{"formula": "F/AlN(0001) at θ = 0.75 F per surface Al", "case": "Zr atom (bonded to 4 Cl, and to 2 F of the surface) of intact adsorbed ZrCl4, θ = 1.00 nm⁻²", "xc": "r2SCAN on r2SCAN+rVV10 geometries", "remark": "the slab has an unscreened polarization field; a bond of the surface opens", "Q_Bader of Zr (ground state) [e]": 2.51, "Bader charge of Zr with the core hole (hole charge included) [e]": 2.46, "adsorbate Bader electron gain in the core-hole state (overstates charge transfer)": 0.22}
{"formula": "monoclinic zirconia", "sg": "#14", "case": "Cl_O–Mg_Zr pair, charge state -1, at the O site coordinated by 3 Zr at 2.05–2.16 Å", "xc": "r²SCAN", "QTAIM charge of a single Zr atom 4.2 Å away from the defect centre [e]": 2.65}
{"formula": "ordered Hf0.5Zr0.5O2", "sg": "#7", "case": "La_Hf–W_Hf pair, +1 charge state, polar o-phase, Hf and Zr ordered on alternate (001) planes", "xc": "r²SCAN", "QTAIM charge of a single Zr atom 4.6 Å away from the defect centre [e]": 2.68, "QTAIM charge of a single O atom 5.2 Å away from the defect centre [e]": -1.33}